Calculated properties

DFT (PBEsol) gives ZnCu2CdBa (space group I-4m2) (at the lattice parameters of BaCdAu2Zn) (remark: doubtful: it relaxed to a cell whose proportions differ from the given one's by over 8%) a lowest optical phonon at the zone centre (negative if imaginary) of 71.32 cm⁻¹.
DFT (PBEsol) gives Ag2SiS3 (space group Cc) (P = 2 GPa) a lowest optical phonon at the zone centre (negative if imaginary) of 22.56 cm⁻¹, a mean electronic relative permittivity of 7.676 and a long-wavelength refractive index (mean over directions) of 2.771.
HSE06 hybrid DFT predicts that Ni3CaSr2Si6 (space group C2/m) has a lowest optical phonon at the zone centre (negative if imaginary) of 96.32 cm⁻¹.
HSE06 hybrid DFT predicts that V3HfP2 (space group I4mm) has a lowest optical phonon at the zone centre (negative if imaginary) of 119.2 cm⁻¹.